{"formula": "BaAu", "sg": "No. 62", "case": "under uniaxial strain of -0.75% in the [010] direction", "xc": "r²SCAN", "first-shell Ba bond distance (max.) [angstrom]": 3.460, "average strain perpendicular to the loading direction [%]": 0.335}
{"formula": "Na2BaSrB2O6", "sg": "Cm", "case": "+2% biaxial strain in the (100) plane", "xc": "HSE", "first-shell Ba bond distance (max.) [angstrom]": 3.480, "out-of-plane strain ε⊥ for the (100) orientation [%]": -1.241}